Calculated properties

Task: estimate the GGA-PBEsol result for InAlPSb (space group Pmc2$_1$).
Answer: atomic volume 26.8 Å^3/atom

Task: estimate the HSE result for CrFe2Al (space group P4/mmm).
Answer: atomic volume 10.8 Å^3/atom

Q: What does MACE-MPA-0 (machine-learned potential) give for Sr$_6$Ga$_2$O (strontium gallium oxide) (space group Fm-3m) (remark: without LO-TO splitting)?
A: The ω$_{max}$(Γ) is 220 1/cm.

Q: What does r²SCAN give for Al3N2Sb (space group Immm)?
A: The D$_{calc}$ is 4.287 g cm⁻³, the ⟨d$_{NN}$⟩ is 2.051 angstrom, the unit-cell edge length a is 2.866 angstrom, the unit-cell parameter b is 6.175 angstrom, the unit-cell parameter c is 10.10 angstrom and the mean N-site bond distance (CN = 6) is 2.241 angstrom.